Computed values

With rev-vdW-DF2//r²SCAN+rVV10, we obtain for the reaction O(surface) + F2(g) → 2 F(surface) + 1/2 O2(g) on initially bare amorphous HfO2, after replacing 5.0 O per nm² by 2 F each (1.20 nm² cell) (remark: not checked against measurements; a rebuilt layer, which a real surface needn't reach; one patch of a glass that a learned potential made) an average ΔE of reaction over the coverage range from zero to the present coverage of -4.91 eV.